Simulation summary

Ti5Si2C3 MAX phase(01-18) | r²SCAN | specific surface energy 2.34 J/m^2